Simulation summary

COH(ads) → CO(ads) + H(ads) on HfN(100) with mixed Hf/N termination | rev-vdW-DF2 (remark: this method missed its lab check) | barrier height from the adsorbed reactant to the transition state: 0.82 eV
amorphous indium gallium zinc oxide with an atomic ratio of In:Ga:Zn = 10:1:1, O atom (bonded to 3 In; 2.68 Å from the defect) at an O vacancy holding one H (charge -1; as H on metal; the missing O was bonded to 3 In; nearest metals In at 1.8 Å, In at 2.2 Å, In at 2.2 Å, In at 2.9 Å and In at 3.6 Å) | HSE06 on r2SCAN geometries (remark: such values missed their lab check; a learned potential made the glass; it may ionize in a larger cell; metals trap two of the electrons, and in HSE06 such forms are almost never as stable as charge +1) | ¹⁷O quadrupolar coupling constant C_Q: -2.93 MHz
clean W(110) surface, N atom (bonded to 2 C and Hf) of intact adsorbed Hf(NEtMe)4, coverage 0.67 × 10¹⁴ cm⁻² | r2SCAN+rVV10 | bond length d(N-C): 1.45 Å | bond length d(N-Hf): 2.08 Å | height above the topmost non-hydrogen atom of the adsorbate-free surface: 4.8 Å
indium gallium oxide (amorphous, 2 In per 1 Ga), O atom (bonded to 4 In at 2.12 to 2.26 Å), quenched structure 7, no defects | LAK on r2SCAN geometries (remark: such values missed their lab check; a learned potential made the glass) | ¹⁷O quadrupolar coupling constant C_Q: 4.54 MHz
intermetallic Ru2Al3 (I4/mmm, #139), vacancy-mediated migration of Be, Al sublattice, paired with V_Al, rich limits at the elemental references or the onset of spontaneous vacancy formation, other compounds not considered | optB86b-vdW on r2SCAN geometries (remark: the same calculation in r2SCAN missed its lab check; diffusion in real samples may be far faster) | activation energy of diffusion with equilibrium vacancies, Ru-rich: 2.76 eV | activation energy of diffusion with equilibrium vacancies, Al-rich: 3.87 eV
the aqueous cleavage of the In-As bond of In(OH)2(H2O)-AsH2 (a cluster model of InAs) by H2SO4, 3 further explicit waters, etchant at 1 mol/L, its parts already together, a path on which the metal first binds the new group | ωB97M-V/SMD//B3LYP-D4 (remark: this method missed its lab check; the vibrations don't confirm a saddle; includes the metal's uptake of water; the metal may hold too few waters) | Gibbs energy of activation Δ‡G for TS1 measured from the isolated reactants (formation of the In-O bond, 25 °C): -71.8 kJ/mol
4H-CSi, (Al_Si + Be_Si) complex, 4H polytype, charge 0, spin 1/2, on the hexagonal site of Si and the quasi-cubic site of Si, about Cs symmetry, nucleus: Be with 2 C at 1.74 to 1.80 Å, part of the defect, 2.08 Å from the atom with the most spin | DD-PBE0 on HSE06 geometries (remark: the ground state is unsure; may be spin-contaminated) | A_iso(⁹Be): 6.15 MHz | axial component b of the beryllium-9 hyperfine tensor (A∥ = A_iso + 2b): 1.36 MHz | C_Q(⁹Be): -1.49 MHz | spin-up minus spin-down electron count in the atom's Voronoi cell: 0.083 electrons
bare InP(110), O atom (in O3Ru; bonded to Ru, and to In of the surface) of reacted RuO4 (split into O3Ru (on In and P) and O (on In and P)), coverage 0.68 per nm² | PBEsol ΔSCF on r2SCAN+rVV10 geometries (remark: not checked against measurements; other products may be lower; less sure, as electrons probably drifted into a level that the hole pulls down) | ΔBE(O 1s) vs. O bonded to Ru in RuO4(g): -4.12 eV
reactant complex of the gas-phase oxidative addition CuCp + HCl → CuHCpCl, singlet state | r2SCAN-D4//ωB97X-D3(BJ) (remark: not checked against measurements) | relative enthalpy at 298 K (vs. separated reactants): -87.1 kJ/mol
hydroxylated α-cristobalite SiO2(101) (single silanols, 4.9 OH/nm²), band of the Si-O stretch of OH bonded to Hf and Si (mixed with the motion of the slab's own bonds; bend of OH bonded to Si; 2 modes per cell) at the reacting site after the step O-HfCl3* + N2H4 → O-HfCl2(NHNH2)* + HCl (earlier: HfCl4 binds at O-H and loses Cl as HCl), 1.6 nm² supercell | r2SCAN+rVV10 (remark: such values missed their lab check in r2SCAN+rVV10; the product may have lower forms; less sure, as it couples to atoms that were held) | intensity-weighted average harmonic wavenumber: 834 cm^-1
intermetallic AuAl2 (Fm-3m, #225), vacancy-mediated migration of Os, occupying the Al lattice site, associated with a missing Al atom | PBEsol on r2SCAN geometries (remark: not checked against measurements) | E_b(solute–vacancy), with E_b > 0 for attraction: 1.72 eV
H12Si108 model of a-Si:H with 10% H, reaction Si-H + NH3 → Si-NH2 + H2 of one molecule with one Si-H bond, at one 1.51 Å bond picked for a low product, with the attacked Si bonded to 1 H and 3 Si, and the leaving H to 1 Si, with the molecule beside it, before it reacts | r2SCAN+rVV10 (remark: a learned potential made the glass) | distance of the departing hydrogen atom from the attacked silicon atom: 1.51 Å | distance between the attacked Si and the N of the molecule: 4.14 Å | r(N_mol···H_transferred): 1.02 Å | distance d between the departing hydrogen and the hydrogen being transferred: 5.04 Å
Cl-terminated Si(001)-(2×1) with one subsurface P atom directly below the reaction site, reaction SiCl2(g) + Cl* → SiCl3* (insertion in a surface bond) at a surface Si atom, surface cell area 2.36 nm² | RPBE//r2SCAN+rVV10 (remark: not checked against measurements) | ΔE‡ (largest minimum-to-saddle-point energy rise): 0.84 eV | ΔE‡ measured from the infinitely separated reactants: 1.00 eV | reverse activation barrier, largest minimum-to-saddle rise: 1.25 eV
Be-Sn codoped zincblende AlN with 25% and 25% of the cations replaced, respectively, fully relaxed Al24Be12Sn12N48 supercell, one special quasi-random structure | r2SCAN+rVV10 | Al effective coordination number: 4.0 | mean bond length at Al sites: 1.892 Å | Sn effective coordination number: 4.0 | mean bond length at Sn sites: 2.046 Å | Be effective coordination number: 3.9 | mean bond length at Be sites: 1.822 Å
reaction SiH3Cl* → SiH3* + Cl* on Si-terminated PtSi(011) (axes b < a < c) precovered with 6.3 Cl per nm², 1.58 nm² surface supercell | harmonic transition-state theory on RPBE//rev-vdW-DF2 (remark: the surface itself rearranges) | log₁₀ of the reaction probability per gas-surface collision at 300 °C, without blocking by the layer: -31.2
pristine (100) facet of MgO, one impact of a neutral 5 eV H atom, at normal incidence onto a 0 K slab, trajectory passing 1.09 Å from O and 1.11 Å from Mg, both at the top, depths measured from the host's highest atom, positive downward, negative above | r2SCAN molecular dynamics (remark: one trajectory, not a mean) | projectile depth at 0.3 fs: -3.11 Å | projectile depth at 2.3 fs: -2.48 Å | projectile depth at 4.3 fs: -1.85 Å | projectile depth at 6.3 fs: -1.22 Å | projectile depth at 8.6 fs: -0.61 Å | projectile depth at 11.4 fs: -0.12 Å
non-crystalline ZrF4, reaction Zr(TMEDA)* + 4 F* → Zr vacancy + ZrF4(TMEDA)(g) (TMEDA = tetramethylethylenediamine) at a top Zr atom (originally bonded to 6 F), surface unit cell of 1.39 nm² | RPBE//r2SCAN+rVV10 (remark: not checked against measurements; one site of one small amorphous model) | E_des of the etch product: 0.42 eV
unmodified GaN (10-10) surface, ordered monolayer of the thiol C6H6S (R-SH → RS* + H*, R = phenyl, H* on a surface anion), areal density 2.43 nm⁻², 2-molecule supercell | BEEF-vdW on rev-vdW-DF2 geometries (remark: this kind of calculation missed its lab check; such changes were mostly too negative) | ΔWF upon coating (vacuum-level offset, band bending not included): -0.60 eV
an O vacancy with added N near the interface of orthorhombic Hf0.5Zr0.5O2(100) on amorphous SiO2, 0.7 Å into the orthorhombic Hf0.5Zr0.5O2 from interface 1 | TASK (remark: one site in one model; the defect moves or rebonds away from this site; includes a wider rearrangement of the stack; its depth differs with its charge; the same calculation in HSE06 missed its lab check) | E(+5/+4) − E_v, orthorhombic Hf0.5Zr0.5O2: 1.61 eV
gallium arsenide GaAs, (Sn_Ga + H_i) complex, charge +1, spin 1/2, about C3v symmetry, nucleus: H with 1 As at 1.56 Å, part of the defect, 4.51 Å from the atom with the most spin | HSE (remark: this charge is never the stable one) | ¹H isotropic hyperfine coupling constant: 289 MHz | ¹H anisotropic hyperfine constant b (A∥ = a + 2b): -0.48 MHz | spin-up minus spin-down electron count in the atom's Voronoi cell: 0.137 electrons | spin-up minus spin-down s occupation in the atom's PAW sphere: 0.075 electrons | net p-electron spin within the atom's projector augmented-wave sphere: -0.001 electrons
atomic H adsorbed on Si-terminated MnP-type RhSi(011) (axes b < a < c) precovered with 10.1 Si per nm², 1.58 nm² surface supercell | RPBE//rev-vdW-DF2 (remark: the same calculation in rev-vdW-DF2 missed its lab check on clean surfaces; the surface itself rearranges; the search may have missed a lower arrangement of the layer) | E_f [reference species: H2(g)]: -0.37 eV | adsorption energy relative to that on the clean surface (positive = destabilized): -0.15 eV
Ge4S3Se (P-1, #2), Ru_i defect, ordered phase of the alloy | HSE (remark: a lower state may be missing; this method missed its lab check) | maximum stable charge state: 2 e | lower end of the stable charge-state range: -2 e
a 4-layer stack of GaSe in AbbA CaaC AbbA BccB stacking, sites lettered from the bottom, anions in capitals | optB86b-vdW (remark: not checked against measurements; sensitive to the choice of valence shells) | interplanar spacing across the van der Waals gap between layers 1 and 2 from the bottom: 3.214 Å | interplanar spacing across the van der Waals gap between layers 2 and 3 from the bottom: 3.210 Å | interplanar spacing across the van der Waals gap between layers 3 and 4 from the bottom: 3.213 Å
interstitial Zn near the interface of amorphous Al2O3 on amorphous InGaZn4O7, 5.5 Å into the amorphous Al2O3 from interface 1, bonded to 4 O at charge +2 | HSE (remark: one site in one model; the defect moves or rebonds away from this site) | spin-only total magnetic moment of the supercell, charge state +2: 0.00 Bohr magnetons | minimum bond length at the Zn atom (Zn–O bond), charge state +2: 1.893 Å | IAO charge of the Zn atom, charge state +2: 1.56 e
S-on-O substitution near the interface between an amorphous HfO2 overlayer and a MoS2 monolayer, 0.9 Å from interface 2 in a-HfO2, coordinated by 3 Hf | TASK (remark: one site in one model; a metastable level in HSE06; includes a wider rearrangement of the stack; the same calculation in HSE06 missed its lab check) | (+1/0) charge transition level above the VBM of monolayer MoS2: 0.80 eV
bare Ni(111) surface, ordered monolayer of the amine C18H39N (R-NH2 → RNH2*, R = octadecyl) | BEEF-vdW on rev-vdW-DF2 geometries (remark: this kind of calculation missed its lab check) | grafting density giving the lowest per-molecule energy (of 3.85, 4.81 and 5.5): 3.85 molecules/nm²
HfO4Si (I4_1/amd, #141), Sb_Hf defect, charge 0, spin 1/2, about D2d symmetry, nucleus: O with 1 Si at 1.62 Å, 1 Hf at 2.11 Å and 1 Sb at 2.31 Å, 2.31 Å from the atom with the most spin, mean of 4 alike | HSE (remark: this charge is never the stable one) | net p-electron spin within the atom's projector augmented-wave sphere: 0.043 electrons
amorphous In-Ga-Zn oxide (In:Ga:Zn = 2:1:1), O atom (bonded to 3 In; to 4 In without the defect; 2.36 Å from the defect) at an O vacancy holding one H (charge +1; as H on metal; the missing O was bonded to 3 In; nearest metals In at 1.9 Å, In at 2.1 Å, In at 2.3 Å, In at 3.1 Å and Ga at 3.3 Å) | r²SCAN (remark: such values missed their lab check; a learned potential made the glass) | ¹⁷O quadrupolar coupling constant C_Q: 5.70 MHz | η_Q: 0.24
hafnium zirconium oxide HfZrO4 (Pc, #7), (Si_Hf + v_O) complex, polar orthorhombic phase, Hf and Zr in alternate (001) planes, charge +2, at a 3-fold site of O, C1 symmetry, local vibrational mode: the highest of 2, mainly a stretch of O-Si | RPBE at r2SCAN's lattice (remark: its lab check passed, but had no case like this) | harmonic vibrational frequency: 818 cm^-1
diamond-cubic Ge (Fd-3m), C on Ge's site, neutral | PBEsol (partly with r2SCAN force constants) + T-matrix (remark: not checked against measurements; the host's gap nearly or wholly closes in this functional; sensitive to a small gap between the defect's levels) | lowest resonance frequency of phonon scattering from scattering phase shifts, sharp and broad resonances alike: 3.5 THz
single Y atom on free-standing ML 1T-PtS2 with a top-bottom S vacancy pair at the shortest possible separation, adatom at its adsorption site, supercell with 46 sheet atoms | r2SCAN+rVV10 | E_HOMO − E_vac (atom side): -5.33 eV | LUMO level, with the atom-side vacuum level as zero: -4.82 eV
rutile (O2Ti), Ir_Ti defect, charge +2, spin 3/2, about D2h symmetry | HSE | total spin population on the Ir atoms: 1.59 electrons | total spin population on the O atoms: 1.42 electrons | total spin population on the Ti atoms: -0.01 electrons